DFT results

When Si2SnGe (P31m) is calculated with DFT (PBEsol), the bulk elastic modulus is 71 GPa.